Simulation summary

Q: What does optB86b-vdW give for the (100) surface of RbKPtTe2 (Imm2) (film thickness 10.0 Å) (remark: doubtful)?
A: The vacuum work function is 3.6 eV.